With hybrid DFT (HSE06), we obtain for CsRb₃Gd₄Te₈ (R-3m, rhombohedral) an elastic constant C33 of 48.43 GPa, an elastic constant C44 of 17.68 GPa, a largest spin moment on one atom of 7.070 μB, a Poisson's ratio (Hill average) of 0.250, a longitudinal speed of sound in a polycrystal of 3.037 km/s and a transverse speed of sound in a polycrystal of 1.754 km/s.